DFT results

We ran LDA on hexagonal ZnS (P6_3/mmc, No. 194) (remark: doubtful: it includes the strain energy of another functional's geometry) and found that its total-energy difference E − E_P63mc is 305.4 meV per atom.
We ran LDA on 2H-SiC (P63mc) (started as wurtzite) (remark: doubtful: it includes the strain energy of another functional's geometry) and found that its total-energy difference E − E_P63mc is 3.16 meV per atom.